DFT results

Ge3MoO6 (P-1, triclinic) by r2SCAN+U+rVV10 => density 5.49 g/cm^3, ΔE vs. competing phases 89 meV/atom
Ti7Ge (titanium germanide) (Pmmn, orthorhombic) by r2SCAN meta-GGA => density 5.09 g/cm^3, ΔE vs. competing phases 37 meV/atom, atomisation energy per atom 4.80 eV/atom, density of states at the Fermi level 0.61 per eV per atom
AgAlO2 (P63/mmc) by r2SCAN meta-GGA => density 6.29 g/cm^3, ΔE vs. competing phases -59 meV/atom, atomisation energy per atom 5.22 eV/atom
Fe2Ga3Al5 intermetallic (Cmcm, orthorhombic) by r2SCAN meta-GGA => density 5.11 g/cm^3, ΔE vs. competing phases 77 meV/atom, atomisation energy per atom 3.67 eV/atom, density of states at the Fermi level 0.22 per eV per atom
CuCdAlTe3 (copper cadmium aluminum telluride) (P2221, orthorhombic), spin-paired calculation by r2SCAN+rVV10 => density 5.52 g/cm^3, atomisation energy per atom 3.21 eV/atom
Zr2O (zirconium oxide) (Pnnm, orthorhombic) by r2SCAN meta-GGA => density 6.92 g/cm^3, atomisation energy per atom 6.70 eV/atom, density of states at the Fermi level 0.387 per eV per atom
CsRuO3(ClO3) (R-3m, rhombohedral) by r2SCAN meta-GGA => density 3.43 g/cm^3, ΔE vs. competing phases 175 meV/atom, atomisation energy per atom 3.55 eV/atom, density of states at the Fermi level 0.40 per eV per atom
AuGaSiF6 (P1) by r2SCAN meta-GGA => density 4.79 g/cm^3, ΔE vs. competing phases 49 meV/atom, atomisation energy per atom 4.51 eV/atom, density of states at the Fermi level 0.05 per eV per atom
MnFe3B5 (manganese iron boride) (Cmcm, orthorhombic) by r2SCAN meta-GGA => density 6.40 g/cm^3, ΔE vs. competing phases 33 meV/atom, atomisation energy per atom 5.62 eV/atom, density of states at the Fermi level 0.31 per eV per atom
CuAlSn2O6 (copper aluminum tin oxide) (C2/m, monoclinic) by r2SCAN+rVV10 => density 6.21 g/cm^3, ΔE vs. competing phases 57 meV/atom, atomisation energy per atom 5.24 eV/atom
HfTa2W4 intermetallic (R-3m, rhombohedral) by r2SCAN meta-GGA => density 16.91 g/cm^3, ΔE vs. competing phases 102 meV/atom, atomisation energy per atom 7.77 eV/atom, density of states at the Fermi level 0.42 per eV per atom
AcTlPo2 (R-3m, rhombohedral) by r2SCAN+rVV10 => density 8.46 g/cm^3, ΔE vs. competing phases 20 meV/atom, atomisation energy per atom 3.87 eV/atom
ScGaO (scandium gallium oxide) (P2/c, monoclinic), spin-paired calculation by r2SCAN meta-GGA => density 5.10 g/cm^3, atomisation energy per atom 5.52 eV/atom, density of states at the Fermi level 0.143 per eV per atom
Y2Ti3B2 (yttrium titanium boride) (P2/c, monoclinic) by r2SCAN meta-GGA => density 4.38 g/cm^3, ΔE vs. competing phases 120 meV/atom, atomisation energy per atom 5.34 eV/atom, density of states at the Fermi level 0.70 per eV per atom
Y2CoSe2F4 (P63/mmc, hexagonal) by r2SCAN+rVV10 => density 5.52 g/cm^3, atomisation energy per atom 5.49 eV/atom
ScTa6Ge (F4132) by r2SCAN meta-GGA => density 13.93 g/cm^3, ΔE vs. competing phases 264 meV/atom, atomisation energy per atom 6.95 eV/atom, density of states at the Fermi level 0.99 per eV per atom
ScGaSb2 (scandium gallium antimonide) (P2/m, monoclinic) by r2SCAN+rVV10 => density 5.71 g/cm^3, ΔE vs. competing phases 235 meV/atom, atomisation energy per atom 3.64 eV/atom, density of states at the Fermi level 0.24 per eV per atom
SnVO3F (Pmn21, orthorhombic) by r2SCAN+rVV10 => density 5.71 g/cm^3, ΔE vs. competing phases 34 meV/atom, atomisation energy per atom 5.42 eV/atom
InBi (indium monobismuthide) (Pnnm, orthorhombic) by GGA-PBEsol => density 7.61 g/cm^3, ΔE vs. competing phases 84 meV/atom, density of states at the Fermi level 0.12 per eV per atom
LaCuO3 (lanthanum copper oxide) (Fd-3m, cubic) by r2SCAN+U => density 6.32 g/cm^3, ΔE vs. competing phases 672 meV/atom, density of states at the Fermi level 0.25 per eV per atom
Sr4ON2 (Fd-3m, cubic) by r2SCAN meta-GGA => density 4.18 g/cm^3, ΔE vs. competing phases 58 meV/atom, atomisation energy per atom 4.08 eV/atom
GeS2 (germanium disulphide) (I-4, tetragonal) by r2SCAN+rVV10 => density 2.29 g/cm^3, ΔE vs. competing phases 47 meV/atom, atomisation energy per atom 3.76 eV/atom [observed: GeS2 (phase not stated): cohesive energy 3.63 eV per atom (heats of formation); GeS2 (β (low-temperature form)): density 2.99 g/cm³]
CdZnSnSb2Se (P3m1, trigonal) by r2SCAN+rVV10 => density 5.67 g/cm^3, ΔE vs. competing phases 57 meV/atom, atomisation energy per atom 2.72 eV/atom, density of states at the Fermi level 0.09 per eV per atom
Cu2VO5 (copper vanadium oxide) (Pnma, orthorhombic) by r2SCAN meta-GGA => density 4.53 g/cm^3, atomisation energy per atom 4.77 eV/atom